First-principles data

| formula | case | theory | remark | result |
|---|---|---|---|---|
| NH3 adsorbed on Mo(110) precovered with 1.1 PhMe per nm² | supercell area of 1.75 nm² | RPBE//rev-vdW-DF2 | the same calculation in rev-vdW-DF2 missed its lab check on clean surfaces | chemisorption or physisorption energy (negative if bound) -0.46 eV |
| Ru(acac)3 adsorbed on Ru(0001) precovered with 5.7 NH per nm² | 1.59 nm² cell, acac: acetylacetonate | optB88-vdW//rev-vdW-DF2 | the same calculation in rev-vdW-DF2 missed its lab check on clean surfaces | chemisorption or physisorption energy (negative if bound) -2.08 eV; change in adsorption energy relative to the clean surface (positive = weaker binding) 1.00 eV |
| Rh(acetylacetonato)3 on (111)-oriented Rh with predeposited Al at an areal density of 11.4 atoms/nm² | 1.57 nm² cell, acac: acetylacetonate | optB88-vdW//rev-vdW-DF2 | the same calculation in rev-vdW-DF2 missed its lab check on clean surfaces; the surface itself rearranges; the layer has a lower arrangement that the search missed; the search may have missed a lower arrangement of the layer | chemisorption or physisorption energy (negative if bound) -3.73 eV; change in adsorption energy relative to the clean surface (positive = weaker binding) -1.22 eV |